First-principles data

When intermetallic LaGa$_3$Al (space group I4mm, no. 107) is calculated with HSEsol, the density of states within about 0.2 eV of the Fermi energy is 0.299 states/eV per atom. We ran HSE on neutral interstitial carbon ($\mathrm{C_{i}}$) in Zr$_8$CO$_3$ (space group C2/m, no. 12) (supercell size: 36 atoms) and found that its density of states within about 0.4 eV of the Fermi energy is 0.338 states/eV per atom. When the (110) face of intermetallic Sc$_5$Ru$_4$In (space group P4/mmm, no. 123) (film thickness 4.5 Å) is calculated with GGA-PBEsol (remark: doubtful), the density of states within about 0.2 eV of the Fermi energy is 0.808 states/eV per atom. When the (110) surface of YHf4Ru5 (space group P4/mmm) (4.6 Å film) is calculated with HSE03 (remark: doubtful: it includes the strain energy of another functional's geometry), the specific surface energy is 2.28 J/m2. We ran GGA-PBEsol on the (100) surface of Tl2ZnF4 (space group I4/mmm) (4.1 Å film) and found that its specific surface energy is 0.22 J/m2. We ran GGA-PBEsol on intermetallic ZrNi$_5$Al$_4$ (space group P4/mmm, no. 123) (remark: without LO-TO splitting) and found that its highest Γ-point phonon frequency is 374 1/cm. We ran r2SCAN+SOC on the (100) face of intermetallic Au$_3$Cu (space group I4/mmm, no. 139) (film thickness 9.9 Å) (remark: doubtful: it includes the strain energy of another functional's geometry) and found that its specific surface energy is 1.21 J/m2. We ran r²SCAN on In$_7$PAsSb$_5$ (space group P1, no. 1) and found that its a-axis lattice constant is 4.524 Å, its lattice constant b is 7.840 Å and its length of lattice vector c is 13.56 Å. We ran LAK on intermetallic La$_4$Pd$_3$Rh (space group Cm, no. 8) (remark: doubtful: it includes the strain energy of another functional's geometry) and found that its mixing energy relative to LaRh and LaPd in the Cmcm structure is -11.85 meV per atom. We ran DFT-LDA on a (100) film of NiAl2 (about 13 Å thick ({111} on the underlying cubic axes), with Ga for the outermost Al) (remark: doubtful) and found that its density of states within about 0.2 eV of the Fermi energy is 0.555 states/eV per atom. We ran GGA-PBEsol on Pd6Pt2ZnCd3 (space group I4mm) and found that its density of states within about 0.4 eV of the Fermi energy is 0.750 states/eV per atom, its Voigt–Reuss–Hill shear modulus is 57.79 GPa, its Young's modulus (Voigt–Reuss–Hill average) is 155.9 GPa, its ν$_H$ is 0.349, its longitudinal sound velocity v$_l$ (polycrystalline) is 4.404 km/s and its isotropic aggregate V$_S$ is 2.119 km/s. We ran GGA-PBEsol on neutral antisite gallium on the tin sublattice ($\mathrm{Ga_{Sn}}$) in intermetallic Ti$_6$GaSn$_2$ (space group P31m, no. 157) (27-atom host supercell, chemical potentials taken from the elemental phases) and found that its E$_f$ is 0.20 eV. When neutral antisite chromium on the phosphorus sublattice ($\mathrm{Cr_{P}}$) (9-fold site) in uranium chromium phosphide (UCr$_6$P$_4$) (space group P$\bar{6}$m2, no. 187) (33-atom host supercell, chemical potentials taken from the elemental phases) is calculated with GGA-PBEsol, the E$_f$ is 2.98 eV. When the (11$\bar{2}$0) face of Cd$_2$MgSTe$_2$ (space group P3m1, no. 156) (film thickness 8.8 Å) is calculated with HSE, the ⟨d$_{NN}$⟩ is 2.628 Å, the distance between the top and bottom atomic planes of the slab is 7.529 Å and the shortest interatomic distance is 2.472 Å. We ran r²SCAN on the (001) face of titanium chromium carbide (Ti$_2$Cr$_2$C$_3$) (space group C2/m, no. 12) (film thickness 4.8 Å) (remark: doubtful: the cells may be in different spin or electronic states, so their differences needn't come from the stated change) and found that its density of states within about 0.2 eV of the Fermi energy is 0.580 states/eV per atom. We ran PBEsol+SOC on vanadium niobium oxide (VNbO$_4$) (space group C2/m, no. 12) and found that its calculated bandgap energy is 0.00 eV.